Mo(110)-(2×1)-O (0.5 ML, threefold hollow sites), reaction aniline → C6H6N* + H* (by C-H scission, with the H going to the surface's O), cell footprint 1.12 nm² / r2SCAN+rVV10 / partial charge of the reacting Mo atom at the transition state from Bader analysis 0.37 e / partial charge of the reacting O atom at the transition state from Bader analysis -1.17 e / partial charge of the reacting C atom at the transition state from Bader analysis -0.38 e / partial charge of the reacting H atom at the transition state from Bader analysis 0.50 e